When Ba2InPaS6 in P21/c is calculated with r2SCAN+rVV10, the magnitude of e²qQ/h at the In site is 23.8 MHz, the highest In NQR frequency is 3.97 MHz, the electric field gradient (EFG) Vzz at protactinium nuclei is 2.72 ×10²¹ V/m² and the electric field gradient asymmetry η at the protactinium nucleus is 0.44. We ran r2SCAN meta-GGA on NbMoMn4 in F-43m and found that its magnitude of e²qQ/h at the Mo site is 1.52 MHz, its highest Mo NQR frequency is 0.452 MHz, its electric field gradient (EFG) Vzz at manganese nuclei is 1.10 ×10²¹ V/m², its electric field gradient asymmetry η at the manganese nucleus is 0.37, its magnitude of e²qQ/h at the Mn site is 8.76 MHz and its highest Mn NQR frequency is 2.56 MHz. We ran r2SCAN meta-GGA on CaAlAs in Cmcm and found that its magnitude of e²qQ/h at the Al site is 12.1 MHz, its highest Al NQR frequency is 3.28 MHz, its electric field gradient (EFG) Vzz at arsenic nuclei is -7.09 ×10²¹ V/m², its electric field gradient asymmetry η at the arsenic nucleus is 0.17, its magnitude of e²qQ/h at the As site is 53.3 MHz and its highest As NQR frequency is 26.8 MHz. We ran r2SCAN meta-GGA on ScMg2Cu in Cmcm and found that its magnitude of e²qQ/h at the Mg site is 4.15 MHz, its highest Mg NQR frequency is 1.22 MHz, its electric field gradient (EFG) Vzz at copper nuclei is 3.06 ×10²¹ V/m², its electric field gradient asymmetry η at the copper nucleus is 0.36, its magnitude of e²qQ/h at the Cu site is 16.3 MHz and its highest Cu NQR frequency is 8.30 MHz. We ran r2SCAN+rVV10 on TlSrScBr6 in P-31c and found that its magnitude of e²qQ/h at the Br site is 86.6 MHz and its highest Br NQR frequency is 47.2 MHz. When Zr2TiSi2 in P4/mbm is calculated with r2SCAN meta-GGA, the magnitude of e²qQ/h at the Ti site is 2.45 MHz, the highest Ti NQR frequency is 0.526 MHz, the electric field gradient (EFG) Vzz at silicon nuclei is 2.08 ×10²¹ V/m² and the electric field gradient asymmetry η at the silicon nucleus is 0.20. When SrPd2Au10 in Fmmm is calculated with r2SCAN meta-GGA, the magnitude of e²qQ/h at the Pd site is 88.5 MHz and the highest Pd NQR frequency is 25.2 MHz. When Y2ScMgN in P4/mmm is calculated with r2SCAN meta-GGA, the magnitude of e²qQ/h at the N site is 0.737 MHz and the highest N NQR frequency is 0.553 MHz. We ran r2SCAN+rVV10 on KZnCrTe3 in P21/m and found that its magnitude of e²qQ/h at the Zn site is 7.28 MHz, its highest Zn NQR frequency is 2.18 MHz, its electric field gradient (EFG) Vzz at chromium nuclei is 1.33 ×10²¹ V/m², its electric field gradient asymmetry η at the chromium nucleus is 0.51, its magnitude of e²qQ/h at the Cr site is 4.84 MHz and its highest Cr NQR frequency is 2.52 MHz. When BiNiPuO6 in P-31c is calculated with r2SCAN+U, the magnitude of e²qQ/h at the Ni site is 4.13 MHz, the highest Ni NQR frequency is 2.06 MHz, the electric field gradient (EFG) Vzz at oxygen nuclei is -5.35 ×10²¹ V/m², the electric field gradient asymmetry η at the oxygen nucleus is 0.80, the magnitude of e²qQ/h at the O site is 3.31 MHz and the highest O NQR frequency is 0.905 MHz. When Zr2Au6Al in C2/m is calculated with r2SCAN meta-GGA, the magnitude of e²qQ/h at the Al site is 2.66 MHz and the highest Al NQR frequency is 0.778 MHz. When La8CuIn2 in C2/m is calculated with r2SCAN meta-GGA, the magnitude of e²qQ/h at the In site is 111 MHz and the highest In NQR frequency is 17.5 MHz. We ran r2SCAN meta-GGA on Nb2Mn in I4/mmm and found that its magnitude of e²qQ/h at the Mn site is 7.68 MHz and its highest Mn NQR frequency is 2.30 MHz. We ran r2SCAN+rVV10 on LaGeTe3 in P21/c and found that its magnitude of e²qQ/h at the Ge site is 23.3 MHz and its highest Ge NQR frequency is 3.82 MHz. When Na2VOF4 in C2/c is calculated with r2SCAN+U, the magnitude of e²qQ/h at the O site is 1.11 MHz and the highest O NQR frequency is 0.333 MHz. We ran r2SCAN meta-GGA on TaNiB in Cmcm and found that its magnitude of e²qQ/h at the Ni site is 9.56 MHz, its highest Ni NQR frequency is 4.79 MHz, its electric field gradient (EFG) Vzz at boron nuclei is -0.11 ×10²¹ V/m², its electric field gradient asymmetry η at the boron nucleus is 0.43, its magnitude of e²qQ/h at the B site is 0.111 MHz and its highest B NQR frequency is 0.057 MHz. When C14H15AlBCl4NO2 in P-1 is calculated with r2SCAN+rVV10, the magnitude of e²qQ/h at the Al site is 1.35 MHz, the highest Al NQR frequency is 0.375 MHz, the electric field gradient (EFG) Vzz at boron nuclei is 2.66 ×10²¹ V/m², the electric field gradient asymmetry η at the boron nucleus is 0.81, the magnitude of e²qQ/h at the B site is 2.61 MHz and the highest B NQR frequency is 1.44 MHz. We ran r2SCAN meta-GGA on VMnPd2 in P4/mmm and found that its magnitude of e²qQ/h at the Mn site is 7.18 MHz, its highest Mn NQR frequency is 2.15 MHz, its electric field gradient (EFG) Vzz at palladium nuclei is 4.27 ×10²¹ V/m², its electric field gradient asymmetry η at the palladium nucleus is 0.85, its magnitude of e²qQ/h at the Pd site is 68.2 MHz and its highest Pd NQR frequency is 18.5 MHz. When CsRbGd2S4 in P-6m2 is calculated with r2SCAN+rVV10, the magnitude of e²qQ/h at the Rb site is 22.1 MHz, the highest Rb NQR frequency is 11.0 MHz, the electric field gradient (EFG) Vzz at gadolinium nuclei is 5.20 ×10²¹ V/m², the electric field gradient asymmetry η at the gadolinium nucleus is 0.01, the magnitude of e²qQ/h at the Gd site is 160 MHz and the highest Gd NQR frequency is 79.8 MHz. When BaMg2Pd2Ga2 in R-3m is calculated with r2SCAN meta-GGA, the magnitude of e²qQ/h at the Mg site is 6.07 MHz, the highest Mg NQR frequency is 1.82 MHz, the electric field gradient (EFG) Vzz at gallium nuclei is 4.33 ×10²¹ V/m², the electric field gradient asymmetry η at the gallium nucleus is 0.00, the magnitude of e²qQ/h at the Ga site is 17.9 MHz and the highest Ga NQR frequency is 8.95 MHz. We ran r2SCAN+rVV10 on KPaS2 in R-3m and found that its magnitude of e²qQ/h at the S site is 0.508 MHz and its highest S NQR frequency is 0.285 MHz. We ran r2SCAN meta-GGA on LaPt2GaAl in I-4m2 and found that its magnitude of e²qQ/h at the Ga site is 5.73 MHz, its highest Ga NQR frequency is 2.86 MHz, its electric field gradient (EFG) Vzz at aluminum nuclei is -0.95 ×10²¹ V/m², its electric field gradient asymmetry η at the aluminum nucleus is 0.00, its magnitude of e²qQ/h at the Al site is 3.38 MHz and its highest Al NQR frequency is 1.01 MHz. When ScPt6Ga in P4/mmm is calculated with r2SCAN meta-GGA, the magnitude of e²qQ/h at the Ga site is 0.540 MHz and the highest Ga NQR frequency is 0.270 MHz. We ran r2SCAN meta-GGA on Hf2IrN2 in I4/mmm and found that its magnitude of e²qQ/h at the N site is 1.79 MHz and its highest N NQR frequency is 1.34 MHz.